DFT results

| Compound | Space group | System | Theory | Remark | Energy of formation [eV] |
|---|---|---|---|---|---|
| 1T-PtSSe | - | neutral missing S atom (v_S), 27-atom simulation cell, with respect to the elemental phases | PBE+D3(BJ) | - | 2.21 |
| ordered W0.5Mo0.5SSe | P-6m2 | neutral Se on the S site (Se_S), 24-atom simulation cell, with respect to the elemental phases | LDA | doubtful: it includes the strain energy of another functional's geometry | 0.74 |
| Ba3P4 | Cc | neutral H at an interstitial site (H_i), phosphorus-rich, 28 atoms/cell | GGA-PBE | - | 0.65 |
| Al3CuCoIr | P4mm | neutral Co on the Al site (Co_Al) (next to 6 Al, 4 Co and 4 Ir), 24-atom simulation cell, with respect to the elemental phases | MACE-MPA-0 (machine-learned potential) | - | 1.68 |